According to r²SCAN+rVV10, Ca2SnTe3 (Immm) has a cell volume per atom of 32.3 Å^3/atom.
At the DFT-r2SCAN level, La2ON (P4/mmm) shows a cell volume per atom of 17.8 Å^3/atom.
At the DFT-r2SCAN level, Co6OsAl (P-6m2) shows a cell volume per atom of 11.3 Å^3/atom.
At the DFT-r2SCAN level, Li7Co8AuC32O32 (R3m) shows a cell volume per atom of 17.2 Å^3/atom.
According to DFT-r2SCAN, PdSbO4 (I41md) has a cell volume per atom of 11.6 Å^3/atom.
According to r²SCAN+rVV10, In3Al7Sb10 (C222) has a cell volume per atom of 30.7 Å^3/atom.
According to r²SCAN+rVV10, K2PbHgTe4 (I-42m) has a cell volume per atom of 33.9 Å^3/atom.
At the DFT-r2SCAN level, Mo2NiPt (Pmma) shows a cell volume per atom of 14.1 Å^3/atom.